DFT results

Task: estimate the rVV10 result for 3R-niobium(IV) sulfide in R3m ((0001) biaxial strain, ε∥ = +1%, ε⊥ = 0).
Answer: lowest zone-centre optic mode frequency (negative when imaginary) 197.3 cm-1

Q: What does GGA-PBEsol give for Sr2CN2F2 in P-3m1?
A: The lowest zone-centre optic mode frequency (negative when imaginary) is 70.77 cm-1, the orientationally averaged electronic relative permittivity εr,∞ is 2.703, the phonon thermal conductivity perpendicular to the c-axis at 300 K is 6.264 W/(m K), the zero-frequency electronic refractive index (directional average) is 1.644 and the Δn (ne − no) is 0.197.

Q: What does GGA-PBEsol give for GaIn₅P₄Sb₂ in C222 (uniaxial [010] strain of -0.5%)?
A: The lowest zone-centre optic mode frequency (negative when imaginary) is 42.31 cm-1.

Task: estimate the r²SCAN result for Ag₅La in F4̄3m.
Answer: lowest zone-centre optic mode frequency (negative when imaginary) 55.59 cm-1

Q: What does SevenNet-0 (machine-learned potential) give for A15 trimolybdenum silicide?
A: The lowest zone-centre optic mode frequency (negative when imaginary) is 135.1 cm-1.

Q: What does LDA give for TiCuAl2 in P4/mmm?
A: The lowest zone-centre optic mode frequency (negative when imaginary) is 177.9 cm-1.

Q: What does rVV10 give for TeO2 in P42/mbc?
A: The lowest zone-centre optic mode frequency (negative when imaginary) is -73.14 cm-1.

Q: What does GGA-PBEsol give for Ni₂As in P4/nmm?
A: The lowest zone-centre optic mode frequency (negative when imaginary) is 73.17 cm-1.

Q: What does WC give for YRbS₂ in P6₃/mmc (ε_biax = +2.25% in the (101̄0) plane)?
A: The lowest zone-centre optic mode frequency (negative when imaginary) is 42.21 cm-1.

Q: What does GGA-PBEsol give for AlCu₂BSe₄ in I4̄ (uniaxial [001] strain of -3%)?
A: The lowest zone-centre optic mode frequency (negative when imaginary) is 61.28 cm-1.

Task: estimate the GGA-PBEsol result for ZnPdLa₂As₂O₂ in P4̄m2 (ε_biax = +2.4% in the (110) plane).
Answer: lowest zone-centre optic mode frequency (negative when imaginary) 46.28 cm-1

Task: estimate the GGA-PBEsol result for VZr₂Si₂ in P4/mbm.
Answer: lowest zone-centre optic mode frequency (negative when imaginary) 112.2 cm-1, phonon-limited basal-plane resistivity at 300 K 17.69 μΩ-cm, ρph(300 K) along c 27.41 μΩ-cm, dimensionless electron–phonon coupling λel-ph 0.174 and electron mean free path at 300 K 9.405 nm

Task: estimate the GGA-PBEsol result for lead metatantalate in P4/mmm (uniaxial [001] strain of +2.25%) (remark: doubtful: two programs disagree under PBEsol).
Answer: lowest zone-centre optic mode frequency (negative when imaginary) -69.35 cm-1

Task: estimate the HSE06 result for NiNaCl₃ in R3̄.
Answer: lowest zone-centre optic mode frequency (negative when imaginary) 102.9 cm-1

Task: estimate the HISS result for IrW₂Ta₂ in I4/mmm.
Answer: lowest zone-centre optic mode frequency (negative when imaginary) 106.3 cm-1

Q: What does r²SCAN give for GaLaSe₂ in P2₁?
A: The lowest zone-centre optic mode frequency (negative when imaginary) is 60.58 cm-1.

Task: estimate the r²SCAN result for lonsdaleite elemental silicon (uniaxial [0001] strain of -1%).
Answer: lowest zone-centre optic mode frequency (negative when imaginary) 105.5 cm-1, direction-averaged lattice contribution to the thermal conductivity at 300 K 129.0 W/(m K), phonon thermal conductivity perpendicular to the c-axis at 300 K 133.6 W/(m K), phonon thermal conductivity along the c-axis at 300 K 119.8 W/(m K) and mean phonon thermal conductivity κph at 300 K, excluding phonon-isotope scattering 136.7 W/(m K)
In experiments on unstrained Si (diamond, Fd-3m), the thermal conductivity is 1.48 W/(cm K) (300 K), the thermal conductivity is 1.5 W/(cm K) and the thermal conductivity is 148 W/(m K).

Task: estimate the HSE06 result for GaZn₂Ca₃ in P4/mmm (ε_biax = -0.5% in the (100) plane).
Answer: lowest zone-centre optic mode frequency (negative when imaginary) 80.91 cm-1

Task: estimate the AM05 result for bismuth oxyselenide in I4/mmm (sheared by +1.5% between the [001] and [110] axes).
Answer: lowest zone-centre optic mode frequency (negative when imaginary) 50.27 cm-1

Q: What does GGA-PBEsol give for InBSb₂ in P4̄m2?
A: The lowest zone-centre optic mode frequency (negative when imaginary) is 21.10 cm-1.

Q: What does r²SCAN give for GeSn5C2 in R3m?
A: The lowest zone-centre optic mode frequency (negative when imaginary) is 11.29 cm-1.

Task: estimate the r²SCAN result for ordered Al₀.₆Ga₀.₂In₀.₂N in Imm2.
Answer: lowest zone-centre optic mode frequency (negative when imaginary) 49.42 cm-1, orientationally averaged electronic relative permittivity εr,∞ 5.884 and zero-frequency electronic refractive index (directional average) 2.426

Task: estimate the GGA-PBEsol result for RbKS6 in C2/m.
Answer: lowest zone-centre optic mode frequency (negative when imaginary) -33.22 cm-1

Q: What does r²SCAN give for AgBa₂As in R3̄m?
A: The lowest zone-centre optic mode frequency (negative when imaginary) is 54.69 cm-1, the direction-averaged lattice contribution to the thermal conductivity at 300 K is 0.992 W/(m K), the phonon thermal conductivity perpendicular to the c-axis at 300 K is 1.101 W/(m K), the phonon thermal conductivity along the c-axis at 300 K is 0.773 W/(m K) and the mean phonon thermal conductivity κph at 300 K, excluding phonon-isotope scattering is 0.994 W/(m K).